First-principles data

Within B3LYP-D4/C-PCM, the second transition state of Sc-N bond rupture in the wet etching of ScN by aqueous HF₂⁻ (cluster model Sc(OH)F(H₂O)-NHSc(OH)₂(H₂O)) (3 further explicit waters, etchant at 1 mol/L, a path on which the metal first binds the new group; at this point: Sc-F forms) is found to have a Sc–N_LG distance (LG: leaving group) of 2.245 angstrom, an imaginary frequency (absolute value) of 120 cm^-1, a Sc-F distance (forming bond) of 2.677 angstrom and an angle of the bond being formed to the leaving-group bond of 70 °.
Within ωB97X-D3(BJ), the gas-phase protolysis ScCp3 + N2H4 → Sc(NH2NH)Cp2 + CpH is found to have a Sc-N distance (new bond, first product) of 2.07 angstrom, a Mayer's bond order for the new scandium-nitrogen bond in the first-listed product of 1.40, a q_Hirshfeld(Sc) in product 1 of 0.41 e, a H-C bond length in the second product (bond formed by the reaction) of 1.11 angstrom and a Mayer's bond order for the new hydrogen-carbon bond in the second-listed product of 0.92.
Within ωB97X-D3(BJ), the product complex of the gas-phase ligand exchange Sc(Me-amd)Cp2 + AlCl3 → ScCp2Cl + Al(Me-amd)Cl2 (singlet; Me-amd: N,N'-dimethylacetamidinate) is found to have a Sc-N bond length (bond that breaks during the reaction) of 4.37 angstrom, a MBO(Sc–N) for the bond broken during the reaction of 0.00, an Al-Cl bond length (bond that breaks during the reaction) of 2.34 angstrom, a MBO(Al–Cl) for the bond broken during the reaction of 0.56, a d(Sc–Cl) for the bond formed by the reaction of 2.54 angstrom and a Mayer bond order of the Sc–Cl bond formed in the reaction of 0.61.
Within B3LYP-D4/C-PCM, Sc(OH)F(H₂O)-NHSc(OH)₂(H₂O)(aq) (before reaction begins at the bond denoted by the dash) is found to have a Sc–N_LG distance (LG: leaving group) of 2.169 angstrom.
Within ωB97X-D3(BJ), the gas-phase ligand exchange Sc(N(CH3)2)3 + Zn(C2H5)2 → Sc(N(CH3)2)2(C2H5) + Zn(N(CH3)2)(C2H5) is found to have a bond length r(Sc–N) (reactant 1, reacting bond) of 2.00 angstrom, a MBO(Sc–N) for the reacting bond in the first reactant of 0.88, a Hirshfeld charge of Sc in the first reactant of 0.68 e, a r(Zn-C) for the reacting bond of reactant 2 of 1.96 angstrom, a MBO(Zn–C) for the reacting bond in the second reactant of 0.97 and a zinc partial charge in reactant 2 (Hirshfeld scheme) of 0.48 e.